Simulation summary

Compound  Space group  Theory  Mg-projected ⟨ωph⟩ [cm^-1]  Pt-projected ⟨ωph⟩ [cm^-1]  Si-projected ⟨ωph⟩ [cm^-1]
MgPtSi  Pnma  r2SCAN meta-GGA  214  93  306